Simulation summary

Ti6HfSiC4 in P-6m2, #187
functional: PET-MAD-S 1.6 (machine-learned potential)
B_0: 157 GPa

rubidium sodium tin chloride (RbNaSn2Cl6) in R3, #146
functional: GGA-PBEsol
average volume per atom: 30.7 Å³/atom

Ta-Co-Cu compound Ta2Co3Cu in R-3m, #166
functional: r²SCAN
remark: doubtful: the cells may be in different spin or electronic states, so their differences needn't come from the stated change
average volume per atom: 12.6 Å³/atom

Rb2MoF4Br2 in I4/mmm, #139
functional: HSE
magnetization M: 0.22 μ_B/atom

SnGeSSe in R3m, #160
functional: GGA-PBEsol
remark: doubtful: it relaxed to a cell whose proportions differ from the given one's by over 8%
G_VRH: 30.59 GPa
modulus of elasticity (Hill average): 76.11 GPa
second-order elastic constant C11: 104.6 GPa
second-order elastic constant C12: 25.52 GPa
second-order elastic constant C13: 34.48 GPa
second-order elastic constant C33: 59.66 GPa

Zr-Pd-Bi compound Zr2PdBi3 in P-4m2, #115, on the lattice of Zr2PdSb3
functional: r²SCAN
lowest zone-centre optic mode frequency (negative when imaginary): 57.06 cm^-1

Sr2AuO4 in I4/mmm
functional: MACE-MPA-0 (machine-learned potential)
G_VRH: 43.50 GPa
modulus of elasticity (Hill average): 112.8 GPa
second-order elastic constant C11: 152.8 GPa
second-order elastic constant C12: 45.77 GPa
second-order elastic constant C13: 59.34 GPa
second-order elastic constant C33: 208.6 GPa

SrAs2SeS3 in P1, #1
functional: r²SCAN
volumetric mass density: 3.518 g/cc
⟨d_NN⟩: 2.349 Å
a: 5.730 Å
lattice constant b: 5.959 Å
lattice parameter c: 6.223 Å
average distance from S to the nearest atom: 2.214 Å

Cu3TiS2Te2 in Cmm2, #35
functional: PET-OMAD-S (machine-learned potential)
B_0: 35 GPa

FeRh2In in P4/mmm, at 12 GPa
functional: HSE
lowest zone-centre optic mode frequency (negative when imaginary): 149.5 cm^-1

GaAl4P2As3 in I-4m2, #119
functional: r²SCAN
lowest zone-centre optic mode frequency (negative when imaginary): 78.53 cm^-1
relative permittivity ε_r (electronic contribution, averaged over directions): 8.279
n_∞ (orientational average): 2.877

tetragonal silicon disulfide, +1.6% biaxial strain in the (110) plane, other dimensions held
functional: HSE
calculated electronic band gap: 4.33 eV

double perovskite MgLa2GeO6, at 20 GPa
functional: PET-OMAD-S (machine-learned potential)
average volume per atom: 10.7 Å³/atom

radium cadmium arsenide (RaCd2As2) in P-3m1, #164
functional: HISS
lowest zone-centre optic mode frequency (negative when imaginary): 58.92 cm^-1

Rh-Cu-Zn compound RhCu2Zn3 in P4/mmm, #123
functional: r²SCAN
volumetric mass density: 9.244 g/cc
⟨d_NN⟩: 2.543 Å
a: 2.936 Å
lattice parameter c: 8.881 Å
⟨d⟩ from the Cu site to its 14 NNs: 2.711 Å

Lu2NO in R-3m
functional: GGA-PBEsol
enthalpy of formation: -2.48 eV per atom